First-principles data

Crystal; Space group; Method; Inverse range of the screening [Å⁻¹]
Cs2Rb3Sr2Ta2O8F3; P-1; a fit to the RPA's screening (on r²SCAN's bands); 1.26
ordered Mg0.25Zn0.75Se; P-43m; a fit to the RPA's screening (on r²SCAN's bands); 1.20
(NH4)3CsSn4F12; P1; a fit to the RPA's screening (on r²SCAN's bands); 1.24
IrSbS; Pmn21; a fit to the RPA's screening (on r²SCAN's bands); 1.38